DFT results

| Crystal | Space group | Theory | Remark | Result |
|---|---|---|---|---|
| GaSc₂ | P6₃/mmc | LDA | doubtful: it includes the strain energy of another functional's geometry | formation energy -0.53 eV atom⁻¹ |
| MnSb₂V | P3̄m1 | WC | - | calculated bandgap 0.00 eV |